RuLaGe3 [I4mm, no. 107], neutral vacancy on the Ge sublattice (5-fold site), supercell size: 25 atoms, reference: pure elements
functional: r²SCAN
formation energy: 2.14 eV

Ga4InAs5 [Cm, no. 8], neutral vacancy on the As sublattice (site 3 of 5), supercell size: 30 atoms, reference: pure elements
functional: r²SCAN
remark: doubtful
formation energy: 3.51 eV

Cd5HgTe6 [P1], neutral Te vacancy (site 1 of 6), 24-atom cell, from the pure elements
functional: r2SCAN+SOC
remark: doubtful: it includes the strain energy of another functional's geometry
formation energy: 2.82 eV

Zn4PdSc [F-43m, no. 216], neutral vacancy on the Sc sublattice, supercell size: 24 atoms, reference: pure elements
functional: PET-OMAD-S (machine-learned potential)
formation energy: 1.83 eV

Y3Sc5N8 [Cm], neutral Sc vacancy (site 1 of 5), 32-atom cell, from the pure elements
functional: SevenNet-l3i5 (machine-learned potential)
formation energy: 8.06 eV

In2ZnTi9 [P4/mmm, no. 123], neutral vacancy on the Ti sublattice (site 3 of 4), supercell size: 24 atoms, reference: pure elements
functional: HSE
remark: doubtful: it includes the strain energy of another functional's geometry
formation energy: 1.69 eV

CrY3BeS7 [P63, no. 173], neutral Cu interstitial, supercell size: 24 atoms, reference: pure elements
functional: r²SCAN
remark: not the ground state
formation energy: 0.81 eV

GaZn7La2 [P-4m2, no. 115], neutral vacancy on the La sublattice, supercell size: 30 atoms, reference: pure elements
functional: optPBE-vdW
remark: doubtful: it includes the strain energy of another functional's geometry
formation energy: 3.37 eV